Calculations on the reaction PH3(g) → PH2* + H* (dissociative adsorption) at facing atoms of two dimer rows (bare Si and bare Si) on clean Si(001)-(2×1) surface (2.36 nm² supercell) with r2SCAN+rVV10 (remark: this method missed its lab check on barriers; a state with two lone dangling bonds may have a lower, spin-polarized form) yield an E_a from the adsorbed state of 0.38 eV, a relative energy of the transition state (zero = separated reactants) of -0.92 eV and a reverse activation energy of 1.28 eV.
With r2SCAN+rVV10, we obtain for the reaction O-H* + O-AlMe2* → (O)2AlMe* + CH4 (later ligand exchange; following O-H* + AlMe3 → O-AlMe2* + CH4; the grafted Al is bonded to one O and one OH of the surface) on amorphous SiO2 with 4.1 OH/nm² (1.45 nm² supercell) (remark: this method missed its lab check on barriers; a higher saddle may lie on the way; one patch of a glass that a learned potential made) an activation energy of 0.57 eV and a backward barrier from the adsorbed products of 1.59 eV.